{"compound": "baddeleyite-type hafnium oxide", "system": "Nb_Hf-Ca_Hf", "method": "r²SCAN", "complex binding energy (Ca_Hf[2-] + Nb_Hf[+] → (Ca_Hf–Nb_Hf)[-], isolated defects minus complex) [eV]": 0.63, "complex binding energy (Ca_Hf[2-] + Nb_Hf[0] → (Ca_Hf–Nb_Hf)[2-], isolated defects minus complex) [eV]": 0.15, "complex binding energy (Ca_Hf[2-] + Nb_Hf[-] → (Ca_Hf–Nb_Hf)[3-], isolated defects minus complex) [eV]": -0.35}